First-principles data

Zn2CdMg2Se5 (No. 44)
functional: HSEsol
net magnetic moment μ: 0.00 μB/atom

Y3Ge4 (No. 63)
functional: r2SCAN+rVV10
net magnetic moment μ: 0.00 μB/atom

Cu5Y3 (No. 63)
functional: DFT-LDA
net magnetic moment μ: 0.00 μB/atom

W2MgCaO8 (No. 14)
functional: hybrid DFT (HSE06)
net magnetic moment μ: 0.00 μB/atom

GaMn (No. 166)
functional: DFT (r2SCAN)
net magnetic moment μ: 0.00 μB/atom

ordered CdTe0.5Se0.5 (No. 26)
functional: hybrid DFT (HSE06)
net magnetic moment μ: 0.00 μB/atom

GaMgGeN3 (No. 8)
functional: DFT (r2SCAN)
net magnetic moment μ: 0.00 μB/atom

Ti7N8 (No. 160)
functional: DFT (r2SCAN)
net magnetic moment μ: 0.00 μB/atom

Tm3Al5O12 (Ia-3d)
functional: DFT (r2SCAN)
remark: 4f moments left out
net magnetic moment μ: 0.00 μB/atom

Cd15Ga16SnO16N16 (P1)
functional: hybrid DFT (HSE06)
net magnetic moment μ: 0.00 μB/atom

WLu2O6 (No. 136)
functional: r2SCANh
net magnetic moment μ: 0.00 μB/atom

Be7O6S (No. 173)
functional: r2SCAN+rVV10
net magnetic moment μ: 0.00 μB/atom

FeY3O6 (No. 36)
functional: r2SCANh
net magnetic moment μ: 0.50 μB/atom

GaBiSe3 (No. 40)
functional: vdW-DF3-opt2
net magnetic moment μ: 0.00 μB/atom

In2SiB6O12 (No. 148)
functional: DFT (r2SCAN)
net magnetic moment μ: 0.00 μB/atom

TlLa3 (No. 223)
functional: DFT-LDA
net magnetic moment μ: 0.00 μB/atom